DFT results

According to r2SCAN, a (001)-oriented surface of Cu2MgO3 (Pmmn, No. 59) (top layer Mg, then O and 2 Cu, from the bulk band edges) has an ionization potential (IP) of 3.66 eV. At the HSE06 level, a (110)-oriented surface of Cu2CdGeTeSe3 (Cm, No. 8) (top layer half a plane of Cd, then Te, from the bulk band edges) shows an ionization potential (IP) of 5.02 eV. At the HSE06 level, a (031)-oriented surface of AuV2S4 (Imm2, No. 44) (top layer S, then Au, S and V, from the bulk band edges) shows an ionization potential (IP) of 5.97 eV. According to r2SCAN, a (001)-oriented surface of delta′-SrSiO3 (P21/c, No. 14) (top layer O, then SrO, from the bulk band edges) has an ionization potential (IP) of 6.72 eV. According to HSE06, the (20-1) surface of Tl2Cu2Hf3Se8 (C2/m) (ending in Tl over Se, from the bulk band edges) has an ionization potential (IP) of 4.83 eV. At the HSE06 level, a (001)-oriented surface of HfTi2Pt4Sb4 (I-42m, No. 121) (top layer half a plane of Pt, then Sb, from the bulk band edges) shows an ionization potential (IP) of 4.82 eV. At the HSE06 level, a (11-20)-oriented surface of gamma-MnSe (top layer MnSe, then MnSe, from the bulk band edges) shows an ionization potential (IP) of 6.60 eV. At the HSE06 level, the (110) surface of Ba2Cu3VS6 (C2/c) (ending in S over S and Ba, from the bulk band edges) shows an ionization potential (IP) of 5.42 eV. At the r2SCAN level, a (010)-oriented surface of Pb2UTeO8 (P21/c, No. 14) (top layer O, then Pb, from the bulk band edges) shows an ionization potential (IP) of 6.60 eV. At the HSE06 level, a (011)-oriented surface of GdFeO3-type BiRhO3 (top layer half a plane of Rh, then O and Bi, from the bulk band edges) shows an ionization potential (IP) of 4.90 eV. According to r2SCAN+U, a (10-12)-oriented surface of CaMgMnF6 (P-31c, No. 163) (top layer F, then F and F, from the bulk band edges) has an ionization potential (IP) of 7.11 eV. According to r2SCAN+rVV10, a (010)-oriented surface of C20H31N8O11V3Zn2 (P1, No. 1) (top layer C, then O, 3 H (out of 4 H) and N, from the bulk band edges) has an ionization potential (IP) of 6.69 eV. At the HSE06 level, a (101)-oriented surface of Ag2InGaTe4 (I-4, No. 82) (top layer Ag, then Te and Ag, from the bulk band edges) shows an ionization potential (IP) of 5.33 eV. At the r2SCAN+rVV10 level, the (101) surface of MgZnSe2 (I-42d) (ending in half a plane of Se over Mg, from the bulk band edges) shows an ionization potential (IP) of 6.27 eV. At the r2SCAN level, a (100)-oriented surface of Na2UTe2O10 (C2/m, No. 12) (top layer Na, then O, from the bulk band edges) shows an ionization potential (IP) of 5.52 eV. At the r2SCAN+U level, a (111)-oriented surface of ReO3-type FeF3 (Pm-3m, No. 221) (top layer half a plane of F, then Fe, from the bulk band edges) shows an ionization potential (IP) of 11.25 eV. According to r2SCAN, a (011)-oriented surface of Gd2W4O15 (P21/c, No. 14) (top layer O, then 2 O, from the bulk band edges) has an ionization potential (IP) of 8.16 eV. At the HSE06 level, a (210)-oriented surface of CsBC3BrF9 (P213, No. 198) (top layer F (out of CsBF2), then F (out of CF4), CF (out of C2F), F (out of 4 F), F, C, F (out of BF), B (out of BF), CsBr2F2, F, CF, 3 F (out of 4 F), C (out of C2F), CF3 (out of CF4), CsBF2, C2F2, CsBF (out of CsBF2) and CF4, from the bulk band edges) shows an ionization potential (IP) of 8.64 eV. According to r2SCAN, a (11-20)-oriented surface of 14H-SiC (top layer SiC, then SiC, from the bulk band edges) has an ionization potential (IP) of 6.13 eV. In the lab, SiC (phase not stated) shows an ionisation energy of 6.5 eV (approximate value). At the HSE06 level, a (001)-oriented surface of Mg2B24C (P-4n2, No. 118) (top layer Mg, then 2 B, from the bulk band edges) shows an ionization potential (IP) of 5.60 eV. According to HSE06, a (110)-oriented surface of K2MnS2 (Ibam, No. 72) (top layer K, then S, from the bulk band edges) has an ionization potential (IP) of 3.12 eV. According to r2SCAN+rVV10, a (110)-oriented surface of Pb3P2S8 (P213, No. 198) (top layer half a plane of Pb2S4, then S, from the bulk band edges) has an ionization potential (IP) of 6.07 eV. According to r2SCAN, a (100)-oriented surface of ReO3-type WO3 (top layer half a plane of O, then WO2, from the bulk band edges) has an ionization potential (IP) of 7.30 eV. According to r2SCAN, the (100) surface of InAl3P4 (P-43m) (ending in half a plane of InAl over 2 P, from the bulk band edges) has an ionization potential (IP) of 5.76 eV. According to r2SCAN+U, a (041)-oriented surface of Ba4FeTaO8 (Cmmm, No. 65) (top layer BaO, then half a plane of Fe and 2 O, from the bulk band edges) has an ionization potential (IP) of 3.34 eV. At the r2SCAN+rVV10 level, a (20-1)-oriented surface of TeSe2 (C2, No. 5) (top layer half a plane of Te, then Se, from the bulk band edges) shows an ionization potential (IP) of 4.91 eV. According to r2SCAN, a (310)-oriented surface of A-site-ordered perovskite CaCu3Mn4O12 (top layer O, then CuMn2 (out of Cu2Mn2) and O, from the bulk band edges) has an ionization potential (IP) of 5.19 eV. At the HSE06 level, a (010)-oriented surface of TlP5 (Pmc21, No. 26) (top layer Tl, then P, from the bulk band edges) shows an ionization potential (IP) of 4.99 eV. According to r2SCAN, a (10-10)-oriented surface of Y3MnGaS7 (P63, No. 173) (top layer half a plane of Mn, then S, from the bulk band edges) has an ionization potential (IP) of 5.01 eV. According to r2SCAN, the (110) surface of Bi2Si2O7 (C2/m) (ending in O over O and Bi, from the bulk band edges) has an ionization potential (IP) of 6.55 eV. According to r2SCAN+rVV10, the (021) surface of monoclinic As2Se3 (P21/c) (ending in half a plane of Se over 2 As (out of As3Se2), Se (out of AsSe), AsSe (out of As2Se), Se, Se, As, half a plane of Se and 2 Se, from the bulk band edges) has an ionization potential (IP) of 5.39 eV. At the r2SCAN level, a (111)-oriented surface of Cu3GaAl2Se6 (C2, No. 5) (top layer 3 Cu, then 3 Se, 3 Cu, 3 Se and Ga2Al, from the bulk band edges) shows an ionization potential (IP) of 5.09 eV.